BEEF-vdW on rev-vdW-DF2 geometries gives an ordered monolayer of the amine C12H27N (R-NH2 → RNH2*, R = dodecyl) on bare Ru(10-10) surface (1-molecule cell, 4.36 molecules/nm²) (remark: not checked against measurements) a monolayer formation energy per molecule from the uncoated substrate and the vapor (negative values favorable) of -1.65 eV and a φ (uncoated substrate) of 4.97 eV.
rev-vdW-DF2 gives an ordered monolayer of the thiol C18H38S (R-SH → RS* + ½ H2, R = octadecyl) on theta-TaN(0001) terminated by Ta (2-molecule cell, 3.84 molecules/nm²) (remark: not checked against measurements; the uncoated surface has a lower, rebuilt form) a monolayer formation energy per molecule from the uncoated substrate and the vapor (negative values favorable) of -4.45 eV and a ΔE_rxn per unit area (vs uncoated surface + gas, negative if exothermic) of -17.1 eV/nm².